Simulation summary

Task: estimate the one-shot HSE06 on r²SCAN+rVV10 orbitals and geometries result for an unsupported (-101) nanosheet comprising 7 cationic layers of m-Hf<sub>0.5</sub>Zr<sub>0.5</sub>O<sub>2</sub> (P21/c) (Hf and Zr in alternate planes, bare) (remark: this method missed its lab check; the k-mesh can miss a band edge).
Answer: ionisation energy (from the bulk band edge, mean of both faces) 7.44 eV